{"compound": "T-phase (P4mm) BaTiO3 (001) layer between two grounded Pt (001) contacts", "system": "17 cation planes thick, ending in TiO2, fcc Pt strained to fit the film, abrupt single-domain model, with Al in place of all the outermost cations at its top interface, polarized toward the top interface, reached by spontaneous reversal from the opposite polarity", "method": "r2SCAN+rVV10", "remark": "not checked against measurements; carriers spilled into the film in r2SCAN+rVV10, so barriers and fields reflect a pinned band edge, not the interface", "internal electric field along the film normal (positive along the polarization) [MV/cm]": -1.6}
{"compound": "a-Al2O3/a-In3GaZn2O8 stack", "system": "O atom (bonded to 3 Al at 1.73 to 2.07 Å; 4.2 Å into the amorphous Al2O3 from the interface) in a stack", "method": "r2SCAN ΔSCF on HSE06 geometries", "remark": "atoms' shifts narrowly missed their lab check; one small model of the interface", "ΔBE(O 1s) vs. the amorphous Al2O3 interior mean [eV]": -0.53}
{"compound": "rocksalt magnesium oxide", "system": "Tc atom occupying a Mg lattice site (Tc_{Mg}), charge 0, spin 1/2, about D4h symmetry, nucleus: O with 5 Mg at 2.07 to 2.12 Å and 1 Tc at 2.15 Å, 2.15 Å from the atom with the most spin, mean of 4 alike", "method": "DD-PBE0 on HSE06 geometries", "isotropic hyperfine parameter a for ¹⁷O [MHz]": -0.97, "¹⁷O anisotropic HFCC A_aniso (A∥ = A_iso + 2A_aniso) [MHz]": -5.75, "e²qQ/h for ¹⁷O [MHz]": -2.15, "atomic spin population (Voronoi partitioning) [electrons]": 0.038}
{"compound": "aqueous reaction of OH⁻ and N(CH3)4⁺ with Si(NH2)2(OH)-NH2 (a model cluster for Si3N4) that breaks the Si–N bond", "system": "associative mechanism, 3 additional explicit waters, preformed etchant complex at 1 mol/L", "method": "ωB97M-V/SMD//B3LYP-D4", "remark": "this method missed its lab check; ωB97M-V's Si-N barriers are far below those from measured etch rates", "electronic part (gas phase) of the Gibbs activation barrier at 25 °C [kJ/mol]": -72.2, "implicit-solvent correction to the activation free energy at 25 °C [kJ/mol]": 64.0, "ΔZPE‡ at 25 °C [kJ/mol]": 14.6, "thermal enthalpy contribution to ΔG‡ at 25 °C [kJ/mol]": -3.2, "−TΔS‡ at 25 °C [kJ/mol]": 57.7}
{"compound": "SiMe3(NMe2) adsorbed on α-quartz SiO2(0001) with 9.7 F per nm²", "system": "not dissociated, surface concentration 0.70E14 cm-2", "method": "r2SCAN+rVV10", "slab deformation energy [eV]": 1.75, "E(adsorbate in adsorbed geometry) − E(relaxed free adsorbate) [eV]": 0.35, "interaction energy of adsorbate and substrate frozen in their adsorbed geometries [eV]": -2.61, "nonlocal dispersion contribution to the adsorption energy [eV]": -0.50}
{"compound": "nickel monoaluminide", "space_group": "Pm-3m, No. 221", "system": "random substitution of aluminum by niobium, 2.8 per 100 lattice sites, i.e. 6% of the Al sublattice, ferromagnetic initialization", "method": "DFT-PBEsol", "RMS atomic displacement from lattice sites [Å]": 0.04, "peak principal strain w.r.t. the perfect crystal of equal volume, any cell, error up to 2 percentage points [%]": 0.2}
{"compound": "Si2N2O", "space_group": "Cmc21", "system": "interstitial P, in the lowest form on its migration path", "method": "DFT-HSE06", "remark": "not checked against measurements", "lowest principal value of the force dipole tensor at defect charge q = +1, Fermi level at the top of the valence band (positive when it dilates the crystal) [eV]": -0.3, "middle of the three eigenvalues of the elastic dipole P, charge state q = +1, Fermi level pinned at the VBM, P > 0 for expansion [eV]": 3.3, "most positive principal value of the elastic dipole tensor for charge state +1, Fermi level pinned at the VBM (positive for an expansive defect) [eV]": 9.4}
{"compound": "initially bare tetragonal SrTiO3(001), SrO-ended, after replacing 14.9 O per nm² by S", "system": "reaction O(surface) + 1/2 S2(g) → S(surface) + 1/2 O2(g), A = 1.21 nm² per surface cell", "method": "r2SCAN+rVV10", "remark": "not checked against measurements; a rebuilt layer, which a real surface needn't reach; the slab may be too thin", "mean ΔE_rxn from zero up to this coverage [eV]": 2.03}
{"compound": "atomic O adlayer on the Si-terminated Mo3Si(110) surface", "system": "O areal density 10.3 atoms nm⁻²", "method": "rev-vdW-DF2", "remark": "this method missed its lab check on pure metals", "mean adsorption energy per adsorbed O atom with respect to gaseous H2O minus H2, negative = exothermic [eV]": -0.81}
{"compound": "SiO2/Si(001) (model 3)", "system": "Si dangling bond (backed by three Si, a model of the Pb1 centre) near the interface, 1.0 Å into the Si from interface 1, total charge -1, reaction: Si-H → H in one of that atom's back bonds", "method": "r2SCAN + transition-state theory with a kT/h prefactor", "remark": "one path at one site in one model; a carrier stays in the bands, so the reacting atoms have another charge; the same calculation in HSE06 missed its lab check", "order of magnitude, log10(k/s⁻¹), of the forward rate with zero-point vibrational energy correction at 125 °C": -11.2, "order of magnitude, log10(k/s⁻¹), of the forward rate with zero-point vibrational energy correction at 400 °C": -1.1}
{"compound": "CH3CH2OH* → CH2CH2OH* + H* on Ru(0001) with 1.9 chd per nm²", "system": "1.59 nm² cell, chd: 1,3-cyclohexadiene", "method": "r2SCAN+rVV10//rev-vdW-DF2", "remark": "the same calculation in rev-vdW-DF2 missed its lab check on clean surfaces' barriers", "activation energy (E_a) relative to the adsorbed reactant state [eV]": 0.73, "activation barrier for the back reaction starting from separately adsorbed products [eV]": 0.98}
{"compound": "product complex of the gas-phase abstraction Ru(CH2CHCHCH2)(PhEt) + O → Ru(cyclo[C(CHCH3)CHCHCHCHCH])(CH2CHCHCH2) + OH", "system": "triplet; PhEt: ethylbenzene", "method": "ωB97M-V//ωB97X-D3(BJ)", "remark": "not checked against measurements", "ΔH_298 with respect to the isolated reactants [kJ/mol]": -248.9}
{"compound": "4H-SiC", "space_group": "P63mc", "system": "Al on Si's site next to Al on Si's site, on the quasi-cubic site of Si and the quasi-cubic site of Si, net spin 2 μB at charge 0 and 1 μB at charge -1, in a metastable form at charge -1", "method": "DFT-r2SCAN", "remark": "the spin is unsure; a lower electronic state was found; such barriers missed their lab check, and real ones can be far lower", "E_b,p (classical, CC diagram, q = -1 before capture) [eV]": 0.00, "Marcus barrier for hole capture in charge state -1 [eV]": 0.00}
{"compound": "a-In-Zn-O (cation ratio In:Zn = 5:1)", "system": "In atom (with a share of the trapped electrons; neighbours O at 2.10, 2.17 and 2.21 Å; nearest metal In at 2.82 Å; 3.06 Å from the defect) at interstitial H (charge -1; as a hydroxyl; nearest metals In at 2.6 Å, In at 2.8 Å, In at 2.8 Å, In at 2.8 Å and In at 2.8 Å)", "method": "LAK on r2SCAN geometries", "remark": "such values missed their lab check, which had only other elements; a learned potential made the glass; it may ionize in a larger cell; metals trap two of the electrons, and in HSE06 such forms are almost never as stable as charge +1; includes a lasting rearrangement of the glass; the sign means little, as η is near 1", "¹¹⁵In quadrupolar coupling constant C_Q [MHz]": -390, "η (EFG)": 0.99}
{"compound": "copper dialuminide", "space_group": "I4/mcm, No. 140", "system": "unsupported (101) film with a thickness of 1.12 nm, made, 18 atomic planes, both sides ending in Al 0.34 Å above the adjacent Cu plane as cut, ordered O overlayer adsorbed on the upper side at 4.3 atoms nm⁻², current in the [010] direction at 300 K", "method": "RPBE on rescaled r2SCAN geometries", "remark": "not checked against measurements", "ballistic Landauer conductance per width [G₀/nm]": 7.59, "ballistic conductance per unit cross-sectional area [×10¹⁵ S/m²]": 0.513, "ballistic G/A as a fraction of the bulk value": 0.544, "bulk-normalized conductivity (CRTA, same τ as bulk)": 0.292}
{"compound": "Bi on Mo's site in free-standing monolayer 2H-MoSe2", "method": "r2SCAN+rVV10", "remark": "such values missed their lab check", "charge-state transition level (1-/2-) referenced to the VBM [eV]": 1.92, "charge-state transition level (1-/2-) under the CBM [eV]": -0.35, "Fermi-level position of the -1/-2 charge-state transition, with the vacuum level as zero [eV]": -3.66}
{"compound": "carbon", "space_group": "Fd-3m, No. 227", "system": "S–S complex (S_{C}–S_{C}), charge +1, spin 1/2, about C2h symmetry, nucleus: C with 4 C at 1.53 to 1.57 Å, 2.55 Å from the atom with the most spin, mean of 4 alike", "method": "DD-PBE0 on HSE06 geometries", "isotropic HFCC for ¹³C [MHz]": 6.79, "b(¹³C) (where A∥ = a + 2b) [MHz]": 0.69, "atomic spin population (Voronoi partitioning) [electrons]": 0.004}
{"compound": "rutile germania", "space_group": "P42/mnm, No. 136", "system": "F–Sb complex (F_{O}–Sb_{Ge}), charge 0, atom: F with 2 Ge at 1.88 to 1.95 Å, 1 Sb at 2.35 Å and 3 O at 2.37 to 2.43 Å, part of the defect", "method": "r2SCAN ΔSCF", "remark": "such values missed their lab check, which had only other elements", "F 1s core-level shift with respect to F_O in the +1 charge state [eV]": -1.22, "initial-state F 1s binding-energy shift with respect to the F_O defect with charge +1 [eV]": -1.19, "final-state screening term in ΔE_B(F 1s) relative to F_O(q = +1) [eV]": -0.03}
{"compound": "Ru(CO)5* → Ru(CO)4* + CO* on Al-terminated RuAl(100) with 6.2 CH3 nm⁻² preadsorbed", "system": "lateral cell area: 1.61 nm²", "method": "harmonic transition-state theory on optB88-vdW//rev-vdW-DF2", "remark": "the same calculation in rev-vdW-DF2 missed its lab check on clean surfaces' barriers; may be too fast, as any rise to the separated fragments isn't counted", "log10(k_f/s⁻¹) at 200 °C": 1.7, "log10(k_f/s⁻¹) at 300 °C": 3.7, "log10(k_f/s⁻¹) at 400 °C": 5.0, "log10 of the reactive sticking coefficient at 300 °C, neglecting site blocking by the layer": -9.8}
{"compound": "regular Si-O bond near the HfSiO4/Si(001) interface", "system": "0.1 Å into the Si from interface 1, the upper (001) face of Si against HfSiO4, total charge 0, reaction: Si-O + H2 → Si-H + H-O", "method": "DFT-r2SCAN", "remark": "one path at one site in one model; not checked against measurements", "activation energy of the forward reaction [eV]": 2.14, "back-reaction barrier, E_b,rev [eV]": 1.02, "energy of the final state relative to the initial state [eV]": 1.13}
{"compound": "a-Ga-Zn-O (cation ratio Ga:Zn = 1:5)", "system": "O atom (bonded to 4 Zn; 3.78 Å from the defect) (the lower in coupling of 2 such) at interstitial H (charge -1; as a hydroxyl; nearest metals Zn at 2.3 Å, Zn at 2.4 Å, Zn at 2.6 Å, Ga at 2.6 Å and Zn at 2.6 Å)", "method": "HSE06 on r2SCAN geometries", "remark": "such values missed their lab check; a learned potential made the glass; metals trap two of the electrons, and in HSE06 such forms are almost never as stable as charge +1; includes a lasting rearrangement of the glass", "C_Q (e²qQ/h) of ¹⁷O [MHz]": -1.01}
{"compound": "O in-diffusion saddle point at the (111)-oriented Pt surface", "system": "10.6×10¹⁴ O atoms/cm² adlayer (5 per cell), weakest-bound atom, others on the surface, between most stable sites at ≤ 2.15 Å and 2.15–4.3 Å depth", "method": "rev-vdW-DF2", "remark": "the layer reconstructs the surface, and other reconstructions may be lower; the saddle leads to a state with a displaced host atom", "maximum displacement d_max of any host atom in response to all O in the supercell [Å]": 1.58, "E_strain of the host lattice (whole cell, due to all O atoms) [eV]": 4.45}
{"compound": "α-aluminum oxide", "space_group": "R-3c, No. 167", "system": "Hg atom occupying an Al lattice site (Hg_{Al}), N↑ − N↓ equivalent to 1 μB at q = +2 and 2 μB at q = +1", "method": "DFT-HSE06", "mass-weighted lattice relaxation ΔQ between the +2 and +1 charge states [amu^½ Å]": 1.64, "largest single-atom relaxation between charge states +2 and +1 [Å]": 0.10}
{"compound": "clean (-111)-oriented monoclinic HfO2 surface", "system": "Cl atom (in Cl4Nb; bonded to Nb, and to Hf of the surface; one of 3 alike) of reacted NbCl5 (split into Cl4Nb (on Hf and O) and Cl (on Hf)), 0.76 nm⁻² coverage", "method": "r2SCAN ΔSCF on r2SCAN+rVV10 geometries", "remark": "not checked against measurements; other products may be lower", "ΔBE Cl 2p3/2 vs. gaseous NbCl5 reference averaged over 5 Cl atoms bonded to Nb [eV]": -1.91, "Cl 2p3/2 initial-state CLS relative to the Cl bonded to Nb in the free NbCl5 molecule, mean of 5 such atoms [eV]": -0.89, "ΔBE_final(Cl 2p3/2) vs. Cl bonded to Nb in gas-phase NbCl5, averaged over 5 atoms of this kind [eV]": -1.02}
{"compound": "amorphous indium gallium zinc oxide with an atomic ratio of In:Ga:Zn = 2:1:2", "system": "O atom (bonded to 2 In, 1 Ga and 1 Zn; 3.23 Å from the defect) at an O vacancy with one H 3.2 Å away (charge -1; as H on metal; the missing O was bonded to 1 In, 1 Ga and 2 Zn; the metals nearest to the vacant site are Ga at 1.5 Å, In at 1.9 Å, Zn at 2.2 Å, In at 3.0 Å and In at 3.6 Å)", "method": "LAK on r2SCAN geometries", "remark": "such values missed their lab check; a learned potential made the glass; metals trap two of the electrons, and in HSE06 such forms are almost never as stable as charge +1", "C_Q (e²qQ/h) of ¹⁷O [MHz]": 2.96}
{"compound": "F absorbed interstitially just under the (111) surface of Mo", "system": "F coverage 5.8 atoms/nm² (3 per cell), most weakly bound atom at its most stable site 2.15–4.3 Å below the surface, the rest staying adsorbed", "method": "RPBE on rescaled rev-vdW-DF2 geometries", "remark": "the same calculation in rev-vdW-DF2 missed its lab check on pure metals; reference state: metastable, as a structure with another adatom moved lies lower", "energy relative to the adsorbed state F* [eV]": 5.60}
{"compound": "ordered Hf0.5Zr0.5O2", "space_group": "Pc, No. 7", "system": "C–Mg complex (C_{O}–Mg_{Hf}), polar orthorhombic phase, Hf and Zr in alternate (001) planes, charge +1, spin 1/2, on the O site with 2 Hf and 1 Zr at a mean 2.11 Å, about C1 symmetry, nucleus: O with 1 C at 1.41 Å, 2 Zr at 2.17 to 2.34 Å and 1 Mg at 2.31 Å, 1.41 Å from the atom with the most spin", "method": "DFT-HSE06", "remark": "this charge is never the stable one", "¹⁷O A-tensor eigenvalue of smallest magnitude [MHz]": 1.47, "oxygen-17 hyperfine interaction tensor eigenvalue with the middle absolute value [MHz]": 2.86, "¹⁷O principal hyperfine coupling constant (largest in magnitude) [MHz]": -39.4, "core spin-polarisation contribution to A_iso(¹⁷O) [MHz]": 9.90}
{"compound": "wurtzite gallium nitride", "system": "Sn–H complex (Sn_{Ga}–H_{i}), total magnetic moment 0 μB for q = +2 and 1 μB for q = +1, metastable configuration at q = +2", "method": "DFT-r2SCAN", "remark": "one charge is never the lowest (negative U); the pair isn't bound at some charges", "mass-weighted lattice relaxation ΔQ between the +2 and +1 charge states [amu^½ Å]": 4.46, "largest single-atom relaxation between charge states +2 and +1 [Å]": 0.93}
{"compound": "aqueous scission of the Si-Si bond in SiHF-Si by F⁻ together with NH4⁺ on the edge of a 10-atom silicon cage terminated with H, a cluster model of Si (100)", "system": "associative mechanism, 3 additional explicit waters, preformed etchant complex at 1 mol/L", "method": "PBE0-D3(BJ)/SMD//B3LYP-D4", "remark": "this method missed its lab check; in ωB97M-V/SMD it lies below a neighboring minimum, so is no barrier from that side", "ΔG‡ for Si-O bond formation via TS3 measured from the separated reactants at 25 °C [kJ/mol]": 65.3}
{"compound": "clean W(110)", "system": "ordered monolayer of the alcohol C10H5F17O (R-OH → RO* + ½ H2, R = 1H,1H,2H,2H-perfluorodecyl), molecules packed at 2.36 per nm², 1 to a cell", "method": "BEEF-vdW on rev-vdW-DF2 geometries", "remark": "this kind of calculation missed its lab check; such changes were mostly too negative", "work-function modification Δϕ due to the coating [eV]": -0.80}
{"compound": "reaction TiBr4* + H* → TiBr3* + HBr* on Al-terminated Al3Ti(110) precovered with 17.1 H per nm²", "system": "lateral cell area: 1.4 nm²", "method": "harmonic transition-state theory on optB88-vdW//rev-vdW-DF2", "remark": "the same calculation in rev-vdW-DF2 missed its lab check on clean surfaces' barriers; the barrier may be too high, as the path starts above the reactants' lowest state; the layer rearranges into a higher form than its reference, and a lower one may exist; the search may have missed a lower arrangement of the layer; may be too fast, as any rise to the separated fragments isn't counted", "lg(k_f/s⁻¹) at 200 °C, site-normalised, unit coverages": -11.4, "lg(k_f/s⁻¹) at 300 °C, site-normalised, unit coverages": -6.9, "lg(k_f/s⁻¹) at 400 °C, site-normalised, unit coverages": -3.8}
{"compound": "a shorted capacitor of tetragonal (P42/nmc) ZrO2 (100) between Ta-ended TaN(111) electrodes", "system": "8 cation planes thick, clamped to the polar phase's lattice, pseudocubic indices, fourfold axis in the plane along the polar phase's long axis, rock-salt TaN strained to fit the film, abrupt single-domain model, planes counted from an interface, mean of both sides", "method": "r2SCAN+rVV10", "remark": "not checked against measurements; an electrode reconstructed", "avg. cation Bader charge, cation plane no. 1 [e]": 2.21, "avg. cation Bader charge, cation plane no. 2 [e]": 2.67, "avg. cation Bader charge, cation plane no. 3 [e]": 2.68, "avg. cation Bader charge, cation plane no. 4 [e]": 2.68}